First-principles data

formula & symmetry & system & method & remark & result \\
\hline
CaMg2P2 & P-3m1 & electrons & r2SCAN with spin–orbit coupling & - & Seebeck coefficient at 300 K and a carrier concentration of 1e+18 cm⁻³ -553 μV/K; Seebeck coefficient at 300 K and a carrier concentration of 1e+19 cm⁻³ -356 μV/K; Seebeck coefficient at 300 K and a carrier concentration of 1e+20 cm⁻³ -170 μV/K; Seebeck coefficient at 300 K and a carrier concentration of 1e+21 cm⁻³ -43 μV/K \\
orthorhombic Cs2AgF4 & Cmce & - & r²SCAN & - & lattice vibrational free energy at 50 K 28 meV atom⁻¹; lattice vibrational free energy at 100 K 22 meV atom⁻¹; lattice vibrational free energy at 200 K -2 meV atom⁻¹; lattice vibrational free energy at 298 K -38 meV atom⁻¹; lattice vibrational free energy at 600 K -188 meV atom⁻¹; lattice vibrational free energy at 1000 K -447 meV atom⁻¹ \\
monoclinic BaSrMgSi2O7 & P21 & - & r²SCAN & without LO-TO splitting & highest optical phonon frequency at Γ 995 cm⁻¹ \\
monoclinic Ca5Co2Sc2O12 & C2 & - & r2SCAN+U and HSE06 & - & effective e_33 along the optimum direction 0.14 C/m2; longitudinal piezoelectric d constant maximised over direction 0.9 pC/N; max. shear d coefficient 2.5 pC/N; absolute value of the hydrostatic piezoelectric charge coefficient 0.7 pC/N; maximum longitudinal piezoelectric voltage coefficient g_33* 8.7 mV m/N; highest thickness coupling coefficient k_t² 0.1 % \\
Rh2O3 & R-3c & at 300 K & r²SCAN & - & frequency ω at which the normalized cumulative κ_L reaches 50% 102 cm⁻¹; frequency ω at which the normalized cumulative κ_L reaches 90% 224 cm⁻¹ \\
orthorhombic YNiGe2 & Cmcm & - & r²SCAN & - & ω_p 4.6 eV; root mean square electron velocity on the Fermi surface 0.58 ×10⁶ m/s; N_↑(E_F) + N_↓(E_F) 0.43 per eV per atom; electron–phonon coupling constant λ 0.51; transport electron-phonon coupling constant 0.52; λ_tr-weighted median phonon energy 15 meV \\
tetragonal LaCuGa3 & I4mm & - & r²SCAN & - & intrinsic resistivity at 300 K 20.0 μΩ-cm \\
beta-SrSi2 & I41/amd & holes & HSE06 with spin–orbit coupling & - & Seebeck coefficient at 300 K and a carrier concentration of 1e+18 cm⁻³ -1 μV/K; Seebeck coefficient at 300 K and a carrier concentration of 1e+19 cm⁻³ -1 μV/K; Seebeck coefficient at 300 K and a carrier concentration of 1e+20 cm⁻³ -1 μV/K; Seebeck coefficient at 300 K and a carrier concentration of 1e+21 cm⁻³ 0 μV/K \\
triclinic BaNpO4(OH)·H2O & P-1 & - & r²SCAN & - & highest LO frequency of the IR-active modes 3624 cm⁻¹ \\
D0a NbNi3 & - & - & r²SCAN & - & electron–phonon coupling constant λ 0.29; percentage of the electron-phonon coupling constant λ from the three lowest branches 23 %; SC transition temperature (Tc) 0.00 K; superconducting critical temperature T_c (anisotropic calculation) 0.00 K; renormalized Sommerfeld coefficient γ_0(1 + λ_ep) 7.9 mJ/(K² mol of formula units); N_↑(E_F) + N_↓(E_F) 0.65 per eV per atom \\
triclinic YFeW2O8 & P-1 & - & r2SCAN+U & - & W rms displacement from equilibrium along a, ⟨u_a²⟩^(1/2), at 298 K 0.062 Å; rms displacement of W along the b axis at 298 K 0.065 Å; root-mean-square displacement of tungsten along the c axis at 298 K 0.066 Å; O rms displacement from equilibrium along a, ⟨u_a²⟩^(1/2), at 298 K 0.085 Å; rms displacement of O along the b axis at 298 K 0.088 Å; root-mean-square displacement of oxygen along the c axis at 298 K 0.086 Å \\
Cu2GeO3 & Cc & electrons & HSE06 with spin–orbit coupling & - & Seebeck coefficient at 300 K and a carrier concentration of 1e+18 cm⁻³ -419 μV/K; Seebeck coefficient at 300 K and a carrier concentration of 1e+19 cm⁻³ -227 μV/K; Seebeck coefficient at 300 K and a carrier concentration of 1e+20 cm⁻³ -76 μV/K \\